DFT results

r2SCAN+rVV10 gives Cu<sub>2</sub>HgSiTe<sub>2</sub>Se<sub>2</sub> in C2, monoclinic a m<sub>e</sub>* (21° from c*) of 0.071 mₑ, an electron mass parallel to the b-axis of 0.083 mₑ and an electron mass 21° off the a-axis of 0.097 mₑ. r²SCAN gives Eu<sub>2</sub>PdSi<sub>3</sub> in P6/mmm, hexagonal a normalized volume derivative of the magnetic moment, (V/M)(dM/dV) of 0.07 and a bulk modulus (K) of 71.9 GPa. r²SCAN predicts that Zn<sub>11</sub>GaSn in C2/m, monoclinic has a DOS at the Fermi level (SOC included) of 0.29 per eV per atom. r²SCAN gives ScCu<sub>6</sub>Zn<sub>6</sub> in Immm, orthorhombic an Im ε<sub>inter</sub> at ħω = 3 eV of 10 and an Im ε<sub>inter</sub> at ħω = 5 eV of 5.7. r²SCAN predicts that Zr2TiPt in P4/mmm has a magnitude of m<sub>s</sub>(Ti) with SOC of 1.35 μB. r²SCAN predicts that WFeCo<sub>2</sub> in P4/mmm, tetragonal has a ΔH<sub>f</sub> of 0.19 eV/atom. r2SCAN+rVV10 predicts that C2H8N6O2 in Pna21 has an energy above the ground-state hull of 208 meV atom⁻¹, an E<sub>coh</sub> per atom of 4.12 eV/atom and a crystal density of 1.67 g/cm3. r²SCAN predicts that Zr<sub>2</sub>Ir<sub>3</sub>PtSi<sub>4</sub> in P-4m2, tetragonal has a DOS at the Fermi level (SOC included) of 0.30 per eV per atom and a SOC-corrected cohesive energy of 6.38 eV/atom.